[r²SCAN] Cs3KBeBi2 (R3m): hole conductivity effective mass (directional harmonic mean) = 1.752 m_e, frequency of the highest optical mode at Γ in the computed cell = 652.2 cm-1, energy relative to the composition-weighted average of Cs4BeBi2 and K4BeBi2 in their R-3m forms = 14.32 meV per atom
[r²SCAN] Al4N3P (Cm): ΔHf = -1.11 eV atom⁻¹
[SevenNet-l3i5 (machine-learned potential)] TiMoN2 (I41/amd): cell volume per atom = 10.0 Å³/atom
[r²SCAN] Mg2ZrRh4In (P4/mmm): electrical resistivity at 300 K = 6.5 uOhm cm